First-principles data

1. seventh intermediate in the aqueous cleavage of the Si-N bond of Si(NH2)3-NHSi(OH)3 (a cluster model of silicon nitride) by HF with H3O⁺, 3 further explicit waters, etchant at 1 mol/L, its parts already together, associative path; at this point: adduct: B3LYP-D4/C-PCM internuclear distance of the scissile Si–N bond to the leaving group 2.005 Å
2. aqueous-phase [Zn(C<sub>2</sub>H<sub>7</sub>NO)(H<sub>2</sub>O)<sub>4</sub>]2+, octahedral, singlet, ligand bound by 1 alcohol OH and 1 amine N, protonated at coordinated alcohol O; ligand, in any protonation state: ethanolamine: ωB97M-V/SMD//B3LYP-D4 with 12 explicit outer waters total charge on the outer waters from IAO population analysis 0.44 e
3. O atom transfer from adsorbed WOF<sub>3</sub> to the Si-terminated (112) surface of tetragonal WSi<sub>2</sub>, leaving WF<sub>3</sub>*: rev-vdW-DF2 (remark: this method missed its lab check; a much lower path may exist) transition-state energy relative to the adsorbed reactant 1.41 eV
4. aqueous [MgCl(H2O)5]⁺, octahedral, singlet: ωB97M-V/SMD//B3LYP-D4 with 12 explicit outer waters total charge on the outer waters from IAO population analysis 0.38 e